DFT results

We ran r²SCAN on ScIr3B [Pm-3m] and found that its unscreened plasma frequency is 4.1 eV, its rms Fermi velocity √⟨v_F²⟩ is 0.46 ×10⁶ m/s, its total density of states at E_F (spin up + spin down) is 0.41 per eV per atom, its electron-phonon coupling parameter λ_ep is 0.38, its transport electron-phonon coupling constant is 0.40 and its phonon energy at 50% of the integrated transport EPC strength λ_tr is 12 meV.
We ran r²SCAN on MgZn2O3 [Imm2] and found that its highest polar LO phonon frequency is 638 cm-1.